Q: What does DFT-r2SCAN give for AlIn5P2As3Sb in Pm?
A: The bulk modulus B0 is 61 GPa.

Task: estimate the SevenNet-0 (machine-learned potential) result for Ca2PdAu in P21/m.
Answer: bulk modulus B0 47 GPa

Task: estimate the MACE-MPA-0 (machine-learned potential) result for intermetallic PdAgZn2 in Fm-3m.
Answer: bulk modulus B0 107 GPa

Q: What does DFT-HSE06 give for ZrTiB (zirconium titanium boride) in Cm?
A: The bulk modulus B0 is 145 GPa.

Task: estimate the DFT-PBEsol result for intermetallic HfSc5Ru8In2 in P2/m.
Answer: bulk modulus B0 172 GPa

Task: estimate the DFT-PBEsol result for intermetallic NbPb2 in Fddd.
Answer: bulk modulus B0 94 GPa

Q: What does DFT-PBEsol give for LaHfNbN3 (lanthanum hafnium niobium nitride) in P21/m?
A: The bulk modulus B0 is 227 GPa.

Q: What does rVV10 give for Pd2Te2SeS in P3m1?
A: The bulk modulus B0 is 63 GPa.

Task: estimate the DFT-PBEsol result for intermetallic La3RhNi2Sn3 in P-62m.
Answer: bulk modulus B0 96 GPa

Task: estimate the MACE-MPA-0 (machine-learned potential) result for FeCu4Se4 (iron copper selenide) in I-42m.
Answer: bulk modulus B0 53 GPa

Task: estimate the Stillinger-Weber (force field) result for CdHgZn3Te5 (cadmium mercury zinc telluride) in Cm.
Answer: bulk modulus B0 48 GPa

Q: What does DFT-PBEsol give for CaFeNiAs2 (calcium iron nickel arsenide) in I-4m2 (remark: not the ground state)?
A: The bulk modulus B0 is 90 GPa.